Simulation summary

Within HSE06+D3(BJ), a sheet of AsP3 (space group Cm) (4 layers) (remark: doubtful) is found to have a valence band maximum below the vacuum level of 5.8 eV. Cd4ZnS4Te (11-20) (space group #160) (4.1 Å film) was studied in HISS+SOC, where its valence band maximum below the vacuum level equals 6.7 eV. A neutral Li vacancy in a sheet of LiZnCl3 (40-atom cell) was studied in HSE06 (remark: doubtful), where its valence band maximum below the vacuum level equals 8.3 eV. Within PBEsol, ordered Ge0.75Si0.25 (010) (space group #26) (13.7 Å film, hydrogen-capped) is found to have a valence band maximum below the vacuum level of 4.2 eV. Within vdW-DF-C09, HPbOI (010) (space group #62) (10.4 Å film) is found to have a valence band maximum below the vacuum level of 5.4 eV. BaMgSi (010) (space group #62) (11.9 Å film) was studied in r2SCAN, where its valence band maximum below the vacuum level equals 3.0 eV. Within HSE06, the V_Te⁰ defect in a sheet of InSiTe3 (30-atom cell) (remark: doubtful: the step to a band edge, which was taken from another method's bands, may not hold here) is found to have a valence band maximum below the vacuum level of 5.6 eV. Within PBEsol, Al2GaPAs2 (010) (space group #44) (11.9 Å film) is found to have a valence band maximum below the vacuum level of 5.3 eV. BeHg2Te3 (100) (space group #36) (13.1 Å film) was studied in HISS, where its valence band maximum below the vacuum level equals 5.7 eV. The (11-20) surface of Pb2CdSn2S5 (space group R-3m) (8.1 Å film) was studied in PBEsol, where its valence band maximum below the vacuum level equals 4.5 eV. Within HLE16, the (010) surface of In2Ga3AsSb4 (space group Imm2) (8.8 Å film) is found to have a valence band maximum below the vacuum level of 5.7 eV. Within HSE06, ordered HgS0.6Se0.4 (100) (space group #5) (9.5 Å film) is found to have a valence band maximum below the vacuum level of 6.3 eV.